InCoCu2Sn8 (space group I4/mmm)
functional: r²SCAN
lowest zone-centre optic mode frequency (negative when imaginary): 44.56 1/cm

Sr2Ni4Si3Ge (space group Amm2)
functional: r²SCAN
V/N: 17.0 Å³ per atom